Simulation summary

[rev-vdW-DF2] HBr adsorbed on bare cubic TaN(100), distorted, coverage 0.65 per nm², reacted: split into Br (on Ta) and H (on Ta), 1 Br-H bond opened (remark: the thin slab distorts; the surface is metastable, as it has a lower form): minimum Br-Ta distance between adsorbate Br and surface Ta = 2.57 Å